Calculated properties

r²SCAN+SOC gives p-type carriers in TlLuS₂ in R-3m, no. 166 a highest power factor over relaxation time (300 K) of 3.2 ×10¹⁰ W/(m K² s), a highest power factor over relaxation time (600 K) of 8.6 ×10¹⁰ W/(m K² s) and a highest power factor over relaxation time (900 K) of 15 ×10¹⁰ W/(m K² s).
HSE06+SOC gives n-type conduction in LaZn₂PN₄ in I-42m, no. 121 a highest power factor over relaxation time (300 K) of 2.5 ×10¹⁰ W/(m K² s), a highest power factor over relaxation time (600 K) of 9.6 ×10¹⁰ W/(m K² s) and a highest power factor over relaxation time (900 K) of 22 ×10¹⁰ W/(m K² s).
r²SCAN+SOC predicts that p-type carriers in BaTa₂O₃(AsO₄)₂ in R-3m, no. 166 has a highest power factor over relaxation time (300 K) of 17 ×10¹⁰ W/(m K² s), a highest power factor over relaxation time (600 K) of 17 ×10¹⁰ W/(m K² s) and a highest power factor over relaxation time (900 K) of 19 ×10¹⁰ W/(m K² s).
r²SCAN+SOC gives n-type conduction in Cu₂ZrTeSeS in C2/m, no. 12 (remark: The undoped crystal's own electrons and holes change the coefficient by 10 μV/K or more up to 10¹⁸ per cm³ at 300 K, up to 10¹⁹ at 600 K and up to 10²⁰ at 900 K, and the second set's often at heavier doping and lower temperature too. Those values, of which some even have their sign reversed, hang on the gap, and on giving electrons and holes the same relaxation time. r2SCAN usually makes a gap too narrow. HSE06 gives these bands a gap of 0.70 eV) a highest power factor over relaxation time (300 K) of 5.5 ×10¹⁰ W/(m K² s), a highest power factor over relaxation time (600 K) of 14 ×10¹⁰ W/(m K² s) and a highest power factor over relaxation time (900 K) of 18 ×10¹⁰ W/(m K² s).
r²SCAN+SOC predicts that electrons in SiTe in Cmc21 (remark: The undoped crystal's own electrons and holes change the coefficient by 10 μV/K or more up to 10¹⁸ per cm³ at 600 K and up to 10¹⁹ at 900 K, and the second set's often at heavier doping and lower temperature too. Those values hang on the gap, and on giving electrons and holes the same relaxation time. r2SCAN usually makes a gap too narrow. HSE06 gives these bands a gap of 0.91 eV) has a highest power factor over relaxation time (with a coefficient of at least 100 microvolt per K, 600 K) of 16 ×10¹⁰ W/(m K² s) and a highest power factor over relaxation time (with a coefficient of at least 100 microvolt per K, 900 K) of 33 ×10¹⁰ W/(m K² s).
HSE06+SOC gives n-type conduction in SrYAgTe₂Se in Cmcm, no. 63 a highest power factor over relaxation time (300 K) of 3.5 ×10¹⁰ W/(m K² s), a highest power factor over relaxation time (600 K) of 11 ×10¹⁰ W/(m K² s) and a highest power factor over relaxation time (900 K) of 21 ×10¹⁰ W/(m K² s).
r²SCAN+SOC gives p-type carriers in AgAuTeSe₃ in P2₁/m, no. 11 (remark: The undoped crystal's own electrons and holes change the coefficient by 10 μV/K or more up to 10¹⁹ per cm³ at 300 K, up to 10²⁰ at 600 K and up to 10²⁰ at 900 K, and the second set's often at heavier doping and lower temperature too. Those values hang on the overlap, and on giving electrons and holes the same relaxation time. r2SCAN can close a real gap. HSE06 gives these bands a gap of 0.28 eV) a highest power factor over relaxation time (300 K) of 4.4 ×10¹⁰ W/(m K² s), a highest power factor over relaxation time (600 K) of 14 ×10¹⁰ W/(m K² s) and a highest power factor over relaxation time (900 K) of 26 ×10¹⁰ W/(m K² s).
r²SCAN+SOC gives p-type carriers in CuAu-I-type GaSb₀.₅As₀.₅ (remark: The undoped crystal's own electrons and holes change the coefficient by 10 μV/K or more up to 10¹⁹ per cm³ at 600 K and up to 10¹⁹ at 900 K, and the second set's often at heavier doping and lower temperature too. Those values, of which some even have their sign reversed, hang on the gap, and on giving electrons and holes the same relaxation time. r2SCAN usually makes a gap too narrow. HSE06 gives these bands a gap of 0.47 eV) a highest power factor over relaxation time (with a coefficient of at least 100 microvolt per K, 300 K) of 4.3 ×10¹⁰ W/(m K² s), a highest power factor over relaxation time (with a coefficient of at least 100 microvolt per K, 600 K) of 17 ×10¹⁰ W/(m K² s) and a highest power factor over relaxation time (with a coefficient of at least 100 microvolt per K, 900 K) of 39 ×10¹⁰ W/(m K² s).